Calculations on rhombohedral YNi<sub>2</sub>CuGa<sub>4</sub> (11-20) (#166) (t<sub>film</sub> = 8.1 Å) with vdW-DF2 yield a work function Φ of 4.48 eV.
Calculations on a neutral Ba-on-Sr antisite in Ba2SrAg2 (P4/mbm) (30-atom cell) with r²SCAN+SOC yield an average DOS within approximately ±0.4 eV of the Fermi level of 0.774 states/eV per atom.
With r²SCAN+rVV10, we obtain for trigonal PtSSe (#156) a lattice constant a of 3.638 Å and a lattice constant c of 15.78 Å.
Calculations on orthorhombic NiGe (110) (t<sub>film</sub> = 4.3 Å) with MACE-MPA-0 (machine-learned potential) yield a surface energy per unit area of 1.26 J/m^2.
Calculations on trigonal Co<sub>2</sub>NiTe<sub>6</sub> (#162) with HISS+SOC (remark: doubtful: the k-mesh, or the interpolation on it, may be too coarse) yield an average DOS within approximately ±0.2 eV of the Fermi level of 0.279 states/eV per atom.
With AM05, we obtain for neutral interstitial Br (Br<sub>i</sub>) in orthorhombic Rb<sub>4</sub>AuBr<sub>3</sub> (#65) (supercell size: 32 atoms, reference: pure elements) (remark: doubtful: it includes the strain energy of another functional's geometry) a ΔE<sub>f</sub> of -1.50 eV.
With HSE06+D3(BJ), we obtain for a substitutional Rh impurity at the Te site (Rh<sub>Te</sub>) in hexagonal GaTe (on 1 of 16 sublattice sites) (remark: doubtful: it includes the strain energy of another functional's geometry) a ΔE<sub>sub</sub> of 2.25 eV.
With r²SCAN, we obtain for a (0001) film of Hf2Se (about 12 Å thick, with Zr for the outermost Hf) an average DOS within approximately ±0.2 eV of the Fermi level of 1.215 states/eV per atom.
Calculations on a neutral Cd vacancy (V<sub>Cd</sub>) (site 2 of 4) in monoclinic Cd<sub>2</sub>STe (#8) (32-site supercell) with DD-RSH-CAM (remark: doubtful: the moment doesn't fit the electron count, so bands are partly filled on this k-mesh) yield a theoretical widest band gap in the vicinity of the Fermi level of 0.831 eV, a theoretical electronic gap between occupied and empty levels of 0.000 eV, a total spin magnetic moment of the cell of 1 Bohr magnetons and a maximum local spin moment of 0.191 Bohr magnetons.
Calculations on Ni2VPO7 (Cm) with LDA yield a maximum local spin moment of 1.550 Bohr magnetons.
With r²SCAN, we obtain for a substitutional Cs impurity at the Rb site (Cs<sub>Rb</sub>) in tetragonal Rb<sub>2</sub>NaHgF<sub>6</sub> (#87) (dopant: Cs, 10%) (remark: doubtful: the average over energy may be far from the value at the Fermi level itself, and can even change the other way) an average DOS within approximately ±0.4 eV of the Fermi level of 0.493 states/eV per atom.
Calculations on monoclinic Co<sub>3</sub>RuNi<sub>4</sub>Si<sub>4</sub> (#6) with r²SCAN yield a bulk modulus K of 208 GPa.
With WC, we obtain for monoclinic CaYS<sub>2</sub> (#12) a volume per atom of 21.2 Å³ per atom.
Calculations on a sheet of Cu2Te (Cmcm) (2 layers) with r²SCAN+rVV10 yield a work function Φ of 4.61 eV.
With AM05, we obtain for Ta substituting for Sc in ScCu5 (F-43m) (1 in 4) an average DOS within approximately ±0.4 eV of the Fermi level of 0.500 states/eV per atom.
Calculations on a neutral Cd vacancy (V<sub>Cd</sub>) in rhombohedral CdAl<sub>2</sub>SnO<sub>6</sub> (#146) (supercell size: 40 atoms, reference: pure elements) with GGA-PBEsol yield a ΔE<sub>f</sub> of 5.28 eV.
With vdW-DF-C09, we obtain for TiAlMo12 (P2/m) an average DOS within approximately ±0.4 eV of the Fermi level of 0.629 states/eV per atom.
With optB86b-vdW, we obtain for orthorhombic SnSiGe<sub>2</sub> (#26) a theoretical energy gap of 0.00 eV.
With LDA, we obtain for monoclinic Ga<sub>2</sub>Al<sub>4</sub>N<sub>3</sub>P<sub>3</sub> (#8) a theoretical electronic gap between occupied and empty levels of 0.152 eV.
With r²SCAN, we obtain for neutral antisite Al on the Co sublattice (Al<sub>Co</sub>) in hexagonal CoAl<sub>3</sub> (#194) (32-site supercell) an average DOS within approximately ±0.4 eV of the Fermi level of 0.300 states/eV per atom.
Calculations on hexagonal SrPtZn (#194) with AM05 yield an average DOS within approximately ±0.2 eV of the Fermi level of 0.399 states/eV per atom.
Calculations on monoclinic MgCd<sub>2</sub>ZnTeS<sub>3</sub> (#8) with HSE03 (remark: doubtful: it includes the strain energy of another functional's geometry) yield an energy of mixing ΔE<sub>mix</sub> (reference states: MgCd<sub>2</sub>ZnTe<sub>4</sub> and MgCd<sub>2</sub>ZnS<sub>4</sub>, both in space group P-42m) of 39.77 meV/atom.
Calculations on a neutral Mo vacancy (site 1 of 3) in NbMo11Al4 (I-42m) (32-atom cell, from the pure elements) with r²SCAN+SOC (remark: doubtful: it includes the strain energy of another functional's geometry) yield a ΔE<sub>f</sub> of 3.85 eV.
With r²SCAN+rVV10, we obtain for a neutral F vacancy (V<sub>F</sub>) in matlockite-type CaFCl (referenced to the elemental phases, 24 atoms per supercell, biaxial ε<sub>∥</sub> = +1.2% in (001)) a ΔE<sub>f</sub> of 7.01 eV.
Calculations on a substitutional Zn impurity at the Cd site (Zn<sub>Cd</sub>) (site 2 of 4) in tetragonal Cd<sub>5</sub>Hg<sub>3</sub>Te<sub>8</sub> (#81) (on 1 of 10 sublattice sites) with DD-r²SCANH+SOC yield a theoretical widest band gap in the vicinity of the Fermi level of 0.738 eV and a theoretical electronic gap between occupied and empty levels of 0.738 eV.
With TM, we obtain for orthorhombic MgNiSi (010) (#62) (t<sub>film</sub> = 9.9 Å) a work function Φ of 4.39 eV.
Calculations on tetragonal Sc<sub>3</sub>Au<sub>2</sub>Cu (101) (#123) (t<sub>film</sub> = 6.3 Å) with r²SCAN yield an average nearest-neighbor distance of 2.680 Å, a film thickness (nucleus to nucleus) of 5.504 Å and a shortest interatomic distance of 2.447 Å.
Calculations on AlB2-type TaB<sub>2</sub> with HSE yield an average DOS within approximately ±0.2 eV of the Fermi level of 0.296 states/eV per atom and a Fermi-surface average of v<sub>F</sub> of 10.04 10⁵ m/s.
Calculations on the (11-20) surface of ScCuIn (P63/mmc) (9.0 Å film) with GGA-PBEsol yield a surface energy per unit area of 1.48 J/m^2.
With GGA-PBEsol, we obtain for orthorhombic Pd<sub>4</sub>Ag (001) (#71) (t<sub>film</sub> = 20.8 Å) a surface energy per unit area of 2.01 J/m^2.
With PET-MAD-S 1.6 (machine-learned potential), we obtain for a substitutional Pb impurity at the Al site (Pb<sub>Al</sub>) in tetragonal TiAl<sub>2</sub> (#139) (on 1 of 18 sublattice sites) (remark: doubtful: it relaxed to a cell whose proportions differ from the given one's by over 8%) a ΔE<sub>sub</sub> of 1.73 eV.
Calculations on a nanosheet of orthorhombic MoSTe (#59) (1 monolayer) with r²SCAN+D3(BJ) yield an ionization energy of 5.32 eV.